DFT results

At the r2SCAN+D3(BJ) level, BiSbSe2Te (space group P21/m) shows a reciprocal of the direction-averaged inverse hole effective mass of 0.335 m0.
According to vdW-DF2, the (100) face of K$_2$CdSbH (space group P2$_1$/m, No. 11) (21.2 Å slab) has a γ$_{surf}$ of 0.22 J/m2.
According to SG4, sulfur incorporated on the selenium sublattice (S$_{\mathrm{Se}}$) (next to 3 Y) in La$_3$Y$_2$Se$_6$ (space group C2/m, No. 12) (1/18 substitution) (remark: doubtful: it includes the strain energy of another functional's geometry) has a substitution energy E$_{sub}$ of -0.28 eV.
According to LDA, selenium incorporated on the phosphorus sublattice (Se$_{\mathrm{P}}$) (site 1 of 2) in Sr$_3$Al$_2$P$_4$ (space group C2/c, No. 15) (1/16 substitution) has a computed widest band gap in the vicinity of the Fermi level of 1.295 eV and a computed HOMO-LUMO energy gap ΔE$_{HL}$ of 0.000 eV.
According to PET-MAD-S 1.6+D3(BJ) (machine-learned potential), a nanosheet of MgSb$_2$F$_8$ (space group C2/m, No. 12) (1 monolayer) has an energy of cleavage of 0.47 J/m2.
According to PET-OMat-S+D3(BJ) (machine-learned potential), MgCd4Se5 (space group Cm) has an atomic volume of 28.1 Å3/atom.
According to HSE06, the (11$\bar{2}$0) face of Au$_2$SnSb (space group R$\bar{3}$m, No. 166) (6.1 Å slab) has an electron work function of 4.70 eV.
At the r2SCAN level, the (100) face of AgPbSeF (space group P4/nmm, No. 129) (4.1 Å slab) shows a γ$_{surf}$ of 0.38 J/m2.
According to r2SCAN+D3(BJ), a nanosheet of PtSe$_4$ (space group P2$_1$/c, No. 14) (1 monolayer) has an energy of cleavage of 0.43 J/m2.
At the r2SCAN+rVV10 level, Ti$_5$WCo$_4$ (space group P4/mmm, No. 123) shows an enthalpy of formation of -0.22 eV atom⁻¹.
At the r2SCAN+SOC level, the (010) surface of Zr2TiIr2In3 (space group Amm2) (6.4 Å film) shows an electron work function of 4.09 eV.
According to r2SCAN, the (001) face of SrReF$_6$ (space group Fm$\bar{3}$m, No. 225) (13.0 Å slab) has a valence band maximum below the vacuum level of 5.74 eV.